Calculated properties

formula & space group & system & functional & remark & net spin moment of the cell [μB] & largest spin moment on one atom [μB] \\
\hline
3R-CuRhO$_{2}$ & - & palladium-for-rhodium substitution (PdRh), substitution level 1/7 & DFT (PBEsol) & doubtful: the moment doesn't fit the electron count, so bands are partly filled on this k-mesh & 0.554 & 0.285 \\
Be8SbTe7 & Fmm2 & close pair & PBE+D3(BJ) & - & 0.000 & 0.000 \\
calcite-type InBO3 & R-3c & neutral B vacancy, 40-atom cell & DFT-LDA & - & 3 & 0.732 \\
MoO$_{3}$-II & P2$_{1}$/m, No. 11 & phosphorus-for-oxygen substitution (PO) (site 2 of 3), substitution level 1/24 & DFT-LDA & doubtful: the moment doesn't fit the electron count, so bands are partly filled on this k-mesh & 0.635 & 0.039 \\
hexagonal InGaO$_{3}$ & P6$_{3}$/mmc, No. 194 & zinc-for-gallium substitution (ZnGa), substitution level 1/6 & DFT (PBE) & - & 1 & 0.134 \\
Sn3SiO8 & Cmmm & N substituting for O (next to 1 Si and 2 Sn), 1 in 16 & DFT-LDA & - & 1 & 0.901 \\
trigonal InGaSe$_{2}$ & P$\bar{3}$m1, No. 164 & cadmium-for-gallium substitution (CdGa), (0001)-oriented, in-plane biaxial strain of -1.2%, 1 of 8 sites doped & PBEsol+D3(BJ) & doubtful: the moment doesn't fit the electron count, so bands are partly filled on this k-mesh & 0.551 & 0.021 \\
trigonal HfSnSe$_{4}$ & P$\bar{3}$m1, No. 164 & neutral vacancy on the hafnium sublattice (VHf), calculated in a cell of 24 atoms & PBE+D3(BJ) & doubtful & 0.335 & 0.035 \\